DFT results

α-cristobalite SiO2(101) with 4.9 single silanols per nm², band of the antisymmetric deformation of CH3 bonded to Si (6 modes per cell) at the reacting site before the step O-SiMe3* + HfCl4 → O-HfCl3* + SiMe3Cl (earlier: SiMe3(NMe2) binds at O-H and loses NMe2 as HNMe2), 1.6 nm² cell; r2SCAN+rVV10 (remark: such values missed their lab check in r2SCAN+rVV10); harmonic wavenumber of the band's lowest mode 1434 cm-1; harmonic wavenumber of the band's highest mode 1465 cm-1; harmonic wavenumber (as seen by a field normal to the surface) 1460 cm-1; harmonic wavenumber (as seen by a field parallel to the surface) 1448 cm-1
pristine α-Al2O3(1-102), ordered monolayer of the alcohol C8H18O (R-OH → RO* + H*, R = octyl, H* on a surface anion), packing density 4.11 molecules/nm², 1 per supercell; optB88-vdW on rev-vdW-DF2 geometries (remark: this kind of calculation missed its lab check; such changes were mostly too negative); change in work function on coating (the step in the vacuum level, with no band bending) -0.51 eV
β-Si3N4(0001) with 6.0 NH2 and 6.0 NH per nm², band of the twist of CH2 bonded to C and Si (mixed with the rock of CH3 bonded to C; the lower in wavenumber of 2 such; one mode per cell) at the reacting site after the step N-H* + Si(nPr)Cl3 → N-Si(nPr)Cl2* + HCl, 1.5 nm² cell; PBEsol (remark: not checked against measurements; the product may have lower forms; rough, from few k-points); infrared intensity (per cell, summed over both in-plane directions) 7.9 km/mol
zirconium diboride [P6/mmm, no. 191], Be(B) defect, chemical potentials bounded by the elemental phases or spontaneous vacancy formation, competing compounds not considered; r2SCAN (remark: not checked against measurements; may not be converged with the cell's size); solution energy (Zr-rich, Be from bulk Be) -0.75 eV; solution energy (B-rich, Be from bulk Be) 0.85 eV
gas-phase ligand-exchange reaction SiBr4 + SiH2Cl2 → SiHBr3 + SiHBrCl2; PW6B95-D3(BJ)//ωB97X-D3(BJ) (remark: not checked against measurements); reaction enthalpy at 298 K -7.2 kJ/mol
a-InGaZnO (In:Ga:Zn = 4:1:1), Ga atom (bonded to 4 O; 3.76 Å from the defect) at an O vacancy holding one H (charge -1; as H on metal; the missing O was bonded to 3 In; nearest metals In at 1.4 Å, In at 2.2 Å, In at 2.6 Å, In at 3.6 Å and Ga at 3.8 Å); r2SCAN (remark: such values missed their lab check; a learned potential made the glass; metals trap two of the electrons, and in HSE06 such forms are almost never as stable as charge +1; includes a lasting rearrangement of the glass); quadrupole coupling C_Q of ⁷¹Ga -10.1 MHz; field-gradient asymmetry η 0.75
Hf-doped wurtzite ZnO with Hf on 2.08% of cation sites and charge-compensating vacancies on 2.08% of cation sites, σ = 0, Zn46HfO48 SQS (one configuration), homogeneous P reversal, wurtzite → h-BN-like → inverted wurtzite; r2SCAN+rVV10; volume per cation site (at the transition state) 22.56 Å³; c/a ratio (at the transition state) 1.318; calculated band gap (at the transition state) 1.54 eV
CoCl2* → CoCl* + Cl* on Si-precovered Co/Si-terminated CoSi(100) (13.7 Si/nm²), slab cell with a surface area of 1.17 nm²; r2SCAN+rVV10//rev-vdW-DF2 (remark: the same calculation in rev-vdW-DF2 missed its lab check on clean surfaces' barriers; the saddle has no imaginary mode on a rigid slab; the slab's lower magnetic state isn't used); energy of the transition state relative to the gas-phase reactant -2.99 eV; energy of the transition state less that on the clean surface, both relative to the gas -0.31 eV
aqueous Si-Ge scission with OH⁻ as the etching species (Si(SiH3)2(OH)-GeH3 cluster for SiGe), 3 additional explicit water molecules, 1 M etchant, associative mechanism; ωB97M-V/SMD//B3LYP-D4 (remark: this method missed its lab check; the change with temperature is unreliable; ωB97M-V's barriers for Ge and SiGe are far above those from measured etch rates); Gibbs energy barrier at 80 °C (largest rise from the reactants or any minimum reached first) 50.0 kJ/mol; log10 of the Eyring rate per bond in s⁻¹ (80 °C, 1 mol/L of etchant) 5.5
silicon, nearest-neighbor Zn(Si)–Cu(i) pair, spin state with total moment 1 μB for defect charge 0 and 0 μB for defect charge -1; HSE06 (remark: such energies were too low in their lab check); vertical emission energy if radiative (electron capture at charge 0) 0.65 eV; vertical photoionization energy (electron release from charge -1) 0.88 eV; vertical emission energy if radiative (hole capture at charge -1) 0.26 eV; vertical photoionization energy (hole release from charge 0) 0.49 eV
decomposition of adsorbed SiH(CH3)3 to adsorbed SiH(CH3)2 and adsorbed CH3 on Mo(110) with 10.7 preadsorbed Si atoms per nm², slab cell with a surface area of 1.12 nm²; RPBE//rev-vdW-DF2; energy of the transition state relative to the gas-phase reactant 1.79 eV
tetragonal (P4mm) PbZr0.5Ti0.5O3(001) sandwiched between short-circuited Ir(001) electrodes, 17 cation planes thick, ending in PbO, ordered alloy, fcc Ir strained to fit the film, abrupt single-domain model, planes counted from the interface that the polarization points away from; r2SCAN+rVV10 (remark: not checked against measurements); mean cation Bader charge in cation plane 13 1.40 e; mean cation Bader charge in cation plane 14 2.45 e; mean cation Bader charge in cation plane 15 1.40 e; mean cation Bader charge in cation plane 16 2.45 e; mean cation Bader charge in cation plane 17 1.04 e
the gas-phase reaction Ag(iPr-amd) → Ag + iPr-amd, iPr-amd: N,N'-diisopropylacetamidinato; a collision-limit estimate on ωB97M(2)//PBE0-D3(BJ) (remark: not checked against measurements); log10 of an upper bound on the high-pressure rate constant in s⁻¹ (300 °C) -1.9; log10 of an upper bound on the high-pressure rate constant in s⁻¹ (400 °C) 0.9
borosilicate glass with an atomic ratio B:Si = 4:15 (modeled as Si30B8O72), one He atom, at one cell's bottleneck, in a ring of 8 Si and 8 O atoms, centred 2.14 Å from the nearest atom of the undisturbed glass, closest contact He to O 2.36 Å; transition-state theory on r2SCAN+rVV10 (remark: not checked against measurements; the glass is a bond-switching model; uncertain by an order of magnitude or more; a real film may be far more permeable); log10 of the permeability in mol/(m s Pa) (that cell's, dilute gas, 25 °C) -16.2; log10 of the permeability in mol/(m s Pa) (that cell's, dilute gas, 200 °C) -14.8; log10 of the permeability in mol/(m s Pa) (that cell's, dilute gas, 400 °C) -14.1; log10 of the permeability in mol/(m s Pa) (that cell's, dilute gas, 900 °C) -13.3
InGaZnO4 glass, reaction In-O + NH3 → In-NH2 + H-O of one molecule with one In-O bond, bond length 2.13 Å (representative site), attacked In bonded to 5 O, leaving O bonded to 1 Ga, 2 Zn and 1 In, angles to the bond 110°, 114° and 116°; r2SCAN on r2SCAN+rVV10 geometries (remark: not checked against measurements; a learned potential made the glass; other bonds change too; the search is unsure in glasses with a metal); energy of the molecule beside the bond before it reacts (relative to the free gas and the empty glass) 0.27 eV
bare GaN(10-10), ordered monolayer of the carboxylic acid C7H5F9O2 (R-COOH → RCOO* + H*, R = 1H,1H,2H,2H-perfluorohexyl, H* on a surface anion), 2.43 molecules per nm², 2 per cell; BEEF-vdW on rev-vdW-DF2 geometries (remark: not checked against measurements); reaction energy per molecule (from the uncoated surface and the gas, negative if favourable) -3.67 eV
a-In-Zn-O (cation ratio In:Zn = 2:1), O atom (bonded to 2 In and 2 Zn; 3.35 Å from the defect) at an O vacancy (charge +2; the missing O was bonded to 3 In and 1 Zn; nearest metals In at 2.0 Å, Zn at 2.4 Å, In at 2.5 Å, In at 2.6 Å and Zn at 3.2 Å); r2SCAN (remark: such values missed their lab check; a learned potential made the glass); quadrupole coupling C_Q of ¹⁷O 2.51 MHz; field-gradient asymmetry η 0.09
decomposition of adsorbed CH3OH to adsorbed CH3 and adsorbed OH on Ru(0001) with 5.9 preadsorbed O atoms per nm², slab cell with a surface area of 1.02 nm²; RPBE//rev-vdW-DF2 (remark: not checked against measurements); reaction energy (each species adsorbed separately) 0.33 eV
reaction Ta((CH3)3CN)(N(CH3)2)N* + H* → Ta((CH3)3CN)N* + HN(CH3)2* on N-terminated ε-TaN(10-11); harmonic transition-state theory on rev-vdW-DF2 (remark: this method missed its lab check on barriers; the saddle is only one stage's, and another may be higher; DFT didn't follow the whole path); log10 of the forward rate constant in s⁻¹ (200 °C, per site at unit coverages) -12.7; log10 of the forward rate constant in s⁻¹ (300 °C, per site at unit coverages) -8.0; log10 of the forward rate constant in s⁻¹ (400 °C, per site at unit coverages) -4.7; log10 of the backward rate constant in s⁻¹ (300 °C, per site at unit coverages) 1.7
β-gallium oxide, nearest-neighbor C(O)–H(i) pair, O site with 3 Ga ligands, mean bond length 1.91 Å, net spin moment 0 μB when the charge is +1 and 1 μB when it is 0, metastable geometry at charge +1; HISS (remark: a lower electronic state was found; one charge is never the lowest (negative U); one vibration describes it poorly; such values missed their lab check); Huang Rhys factor (charge +1, from the geometry of charge 0) 34; effective phonon energy (charge +1, along the +1/0 configuration coordinate) 83 meV; effective phonon energy (charge 0, along the +1/0 configuration coordinate) 61 meV
amorphous In-Ga oxide (In:Ga = 1:1), In atom (bonded to 6 O; 3.47 Å from the defect) at an O vacancy holding one H (charge -1; as H on metal; the missing O was bonded to 2 In and 1 Ga; nearest metals Ga at 1.9 Å, In at 2.3 Å, In at 2.5 Å, In at 3.6 Å and Ga at 3.7 Å); LAK on r2SCAN geometries (remark: such values missed their lab check, which had only other elements; a learned potential made the glass; it may ionize in a larger cell; metals trap two of the electrons, and in HSE06 such forms are almost never as stable as charge +1); quadrupole coupling C_Q of ¹¹⁵In 189 MHz
amorphous In-Ga oxide (In:Ga = 1:5), O atom (bonded to 4 Ga; 2.51 Å from the defect) at an O vacancy with two H 4.2 and 7.2 Å away (charge +2; as one H on metal and a hydroxyl; the missing O was bonded to 3 Ga; the metals nearest to the vacant site are Ga at 1.9 Å, Ga at 2.2 Å, Ga at 2.3 Å, Ga at 3.0 Å and Ga at 3.0 Å); r2SCAN (remark: not checked against measurements; a learned potential made the glass; without the cell's charged background, about 0.2 eV higher per unit of positive charge; with the core hole its sign may differ); initial-state O 1s binding-energy shift (relative to its element's mean in the defect-free film) 0.27 eV; initial-state O 1s binding-energy shift (relative to the same atom without the defect) 0.33 eV
polar orthorhombic (Pca21) HfO2 with Y on 6.25% of the cation sites and Ta on 6.25% of the cation sites, (001)-oriented film at -2% epitaxial strain, biaxial, one Hf28Y2Ta2O64 special quasirandom structure, uniform switching through the Pbcm phase, oxygen ions passing through the cation planes; HSE06 on r2SCAN+rVV10 geometries; calculated band gap (at the transition state) 5.28 eV
pristine monoclinic HfO2(001), surface O atom (bonded to 2 Hf, and to Zr of the adsorbate; 0.2 Å above the adsorbate-free surface's top heavy atom) beside intact adsorbed ZrCl4, 0.95 nm⁻² coverage; PBEsol ΔSCF on r2SCAN+rVV10 geometries (remark: its lab check passed, but had no case like this; the surface is metastable, as it has a lower form; partly dissociated, with a bond stretched by over 18%; a bond of the surface opens); core-level O 1s binding energy (from the vacuum level of the adsorbate-free surface, calibrated to one measured line) 536.21 eV; core-level O 1s binding-energy shift (relative to the substrate's own line) 0.03 eV